Formula, Symmetry, System, Theory, Remark, Result
BaAl4O7, Pnma, "Si on Al's site, site 8d at 0.09 0.63 0.29", HSE06, further charges may be stable, (-/+) level relative to the valence band maximum 5.93 eV; (-/+) level's depth below the conduction band minimum 0.10 eV
Ge2SiS4, P21/c, "(110) surface, ending in GeS over S, from the bulk band edges", r2SCAN+rVV10, -, valence band maximum below the vacuum level 5.94 eV
Heusler Ru2MnSi, Fm-3m, "(111) surface, ending in Si over Ru and, on the other side, ending in Ru over Mn", r²SCAN, -, averaged surface energy E_surf 3.02 J/m2; mean surface stress (f_xx + f_yy)/2 (tension positive) 0.8 N/m
monoclinic Sn2Te5, C2/m, "(001) facet, a half layer of Te termination above Te and Sn, from the bulk band edges", HSE06, -, valence band maximum below the vacuum level 4.80 eV
monoclinic Ca5Si2N6, C2/m, "Ca self-interstitial (Ca(i)), in the growth that favours it most", r2SCAN with HSE06 band edges, further charges may be stable, formation energy with the Fermi level at midgap 1.46 eV
hexagonal Zr2N2S, P63/mmc, "(10-12) facet, Zr termination above N", r²SCAN, -, surface energy γ 1.74 J/m2
monoclinic InGaZnO4, P2/m, "Li at the Zn position adjacent to an In-site vacancy (Li(Zn)–V(In)), an ordered alloy", r²SCAN, Li_Zn–v_In(0) can rearrange into a lower defect; the host may rearrange around Li_Zn–v_In(0); the host may rearrange around Li_Zn–v_In(-1); Li_Zn–v_In can rearrange into a lower defect, (-/0) level relative to the valence band maximum 0.23 eV
triclinic NdMoO4Br, P-1, self-localized hole, r²SCAN, -, polaron binding energy 0.77 eV; energy level above the valence band maximum 1.79 eV; strain energy of the distorted lattice 1.02 eV
La6RhGe2S14, P1, "(010) surface, ending in S over S and La, from the bulk band edges", HSE06, -, EA 3.64 eV
orthorhombic Ba2PtO3, Immm, "(110) facet, a half layer of O termination above Ba2PtO2, from the bulk band edges", r²SCAN, -, valence band maximum below the vacuum level 3.62 eV
Hf2Pd, I4/mmm, "(001) surface, ending in Hf over Hf", r²SCAN, -, E_vac − E_F 3.72 eV
monoclinic Ba2P2Se6, P21/c, "Cl at the Se position (Cl(Se)), site 4e at 0.15 0.2 0.96", r2SCAN+rVV10 with HSE06 band edges, -, (-/0) level relative to the valence band maximum 1.53 eV; (-/0) level's depth below the conduction band minimum 1.60 eV